Calculated properties

According to r²SCAN, the neutral O vacancy in PtZnLa2O6 (space group R-3) (cell size N_atoms = 30) has a largest shift of a host atom of 0.356 Å.